First-principles data

formula & case & functional & remark & result \\
\hline
low quartz (silica) & Pb substitutional on Si (PbSi), lowest formation energy configuration for each q & HSE06 & not checked against measurements & relaxation volume of the defect with charge -1, electron chemical potential at the VBM 30.2 Å³; ΔV$_{rel}$ (q = -1, E$_F$ = E$_C$) 13.4 Å³ \\
non-crystalline InGaZnO$_4$ & O atom (bonded to 2 Ga and 2 Zn; 3.50 Å from the defect) at an O vacancy (charge +2; the missing O was bonded to 1 In, 2 Ga and 1 Zn; nearest metals Ga at 2.2 Å, Ga at 2.2 Å, In at 2.3 Å, Zn at 2.7 Å and In at 3.3 Å) & r2SCAN & such values missed their lab check; a learned potential made the glass & ¹⁷O quadrupolar coupling constant C_Q 3.53 MHz; asymmetry η$_Q$ of the quadrupole coupling tensor 0.38 \\